A 2D sheet of rhombohedral Cl2 Hf1 N2 Zr1 (R3m, no. 160) (2-layer-thick film) was studied in PBE (remark: doubtful), where its ionization potential equals 6.64 eV.
Within r2SCAN, a neutral N_C center in orthorhombic C1 N1 Ta1 W1 (Pmm2, no. 25) (vs. pure elements, 32 atoms/cell) (remark: doubtful: it includes the strain energy of another functional's geometry) is found to have a formation energy E_f of -0.92 eV.
Within PBE+D3(BJ), the (112̄0) face of trigonal Hg2 S1 Se1 (P3m1, no. 156) (4.3 Å thick film) (remark: doubtful: it includes the strain energy of another functional's geometry) is found to have a surface energy of 0.27 J/m².
A sheet of BiSbSTe2 (R3m) (1 layer) was studied in LDA+SOC, where its CBM effective mass equals 0.08 m_e.
Within PBEsol, triclinic O8 Ta1 Ti2 V1 (P1, no. 1) (remark: doubtful: it includes the strain energy of another functional's geometry) is found to have a mixing energy relative to TiVO₄ and TiTaO₄ in the Pc structure of -35.70 meV atom⁻¹.
Within HSE06@PBE, a 2D sheet of Bi1 S3 Sb3 Te3 is found to have a calculated widest DOS gap near the Fermi level EF of 1.137 eV and a calculated energy gap between occupied and unoccupied states of 1.137 eV.
Within PBE, rhombohedral C2 Ta1 V1 (R3̄m, no. 166) is found to have a unit cell dimension a of 3.076 angstrom, a unit cell dimension c of 14.87 angstrom, a volumetric mass density of 10.46 g/cc, a mean nearest-neighbour (NN) spacing of 2.149 angstrom and a shortest interatomic distance of 2.131 angstrom.
The (1 0 0) face of tetragonal Ni2 Sc2 Sn1 (P4/mbm, no. 127) (10.7 Å thick film) was studied in LDA (VWN) (remark: doubtful: it includes the strain energy of another functional's geometry), where its surface energy equals 1.67 J/m².
Within TPSS, triclinic Ge2 O8 Si1 Sn1 (P1̄, no. 2) is found to have a hole effective mass (harmonic mean over directions) of 1.373 m_e.
Within r2SCAN, Ba3SrH6N2Se12 (P-6) is found to have a unit cell dimension a of 8.554 angstrom and a unit cell dimension c of 9.091 angstrom.
Within PET-OMat-S (machine-learned potential), Yb4SeS3 (Pm-3m) is found to have a GH of 34.17 GPa, a Hill-averaged Young's modulus of 90.53 GPa, a maximum zone-centre vibrational frequency of the computational cell of 260.4 cm^-1, a mixing energy relative to YbSe and YbS in the Fm3̄m structure of 22.74 meV atom⁻¹, a VRH Poisson's ratio of 0.325 and an isotropic aggregate VP of 3.860 km/s.
The (10-10) surface of Sc2InN3 (P-3m1) (14.0 Å film) was studied in r2SCAN, where its EA equals 3.26 eV.
A Br_Se center in tetragonal Sc1 Se1 (I4/mmm, no. 139) (-1.6% biaxial strain in the (001) plane, 1/16 doping) was studied in PBE, where its unit cell dimension a equals 3.810 angstrom, its unit cell dimension c equals 5.527 angstrom, its mean distance between the dopant and its 6 nearest neighbours equals 2.902 angstrom and its ΔV_atom/V_atom equals 0.508 %.
Within rev-vdW-DF2, a Bi_Te center (site 2 of 2) in trigonal S1 Se1 Te2 W2 (P3m1, no. 156) (substituted fraction x = 1/8) is found to have a ΔE_sub of 1.28 eV.
orthorhombic Fe2 H2 Ti1 Zr1 (Amm2, no. 38) was studied in PBE, where its E_f equals -0.20 eV/atom.
Within PBEsol, CaAl2SnO6 (R-3) is found to have a Debye characteristic temperature from elastic data of 580.0 K.